Calculated properties

r2SCAN meta-GGA predicts that a Zn atom (bonded to 5 O; to 4 O without the defect; 2.54 Å from the defect) at interstitial H (charge -1; as a hydroxyl; nearest metals Zn at 2.5 Å, Zn at 2.5 Å, Ga at 2.7 Å, In at 2.9 Å and Ga at 3.0 Å) in am-InGaZnO4 (remark: not checked against measurements; a learned potential made the glass; it may ionize in a larger cell; metals trap two of the electrons, and in HSE06 such forms are almost never as stable as charge +1; without the cell's charged background, about 0.2 eV higher per unit of positive charge; with the core hole its sign may differ) has an initial-state zinc 1s core-electron binding energy minus its mean value in the film without defects of -0.45 eV and a ΔEB(Zn 1s, initial state) with respect to the same site in the defect-free cell of 0.07 eV.